Simulation summary

NaErF4 (sodium erbium tetrafluoride) [I4_1/amd], (213) slab; DFT (r2SCAN); surface formation energy: 0.55 J m-2
SnCdGeAsP(001) surface [P1], alternative termination; DFT (r2SCAN) (remark: may be polar); surface formation energy: 0.71 J m-2